DFT results

rev-vdW-DF2 predicts that Cu(hfac)(cod) adsorbed on Al-terminated θ-CuAl2(001) precovered with 3.8 CH3 per nm² (1.83 nm² cell, cod: 1,5-cyclooctadiene, hfac: hexafluoroacetylacetonate) (remark: the surface itself rearranges; a bond is so stretched that an adsorbate may be little more than its pieces; an adsorbed state may be short-lived; it may split as it lands; the search may have missed a lower arrangement of the layer) has a shortest Cu–Al bond length between adsorbate and surface of 2.45 Å, a shortest O–Al bond length between adsorbate and surface of 1.79 Å, a shortest C–Al bond length between adsorbate and surface of 2.19 Å, a r_max(Cu–C), adsorbate-internal bonds of 2.31 Å, a max. C-C bond length (adsorbate) of 1.55 Å and a r_max(O–C), adsorbate-internal bonds of 1.43 Å.